beta-zinc diphosphide (P21/c), P-site O (O_P), atomic position 4e: 0.08, 0.74, 0.89; DD-RSH-CAM; donor level (+1/0) above E_v: 0.36 eV; donor ionization energy (+1/0): 1.10 eV; acceptor ionization energy (0/−1): 0.95 eV; acceptor level (0/−1) below E_c: 0.51 eV
orthorhombic KCuZrSe3 (Cmcm), Cu vacancy defect (Vac_Cu); HSE; acceptor ionization energy (0/−1): 0.00 eV; acceptor level (0/−1) below E_c: 1.01 eV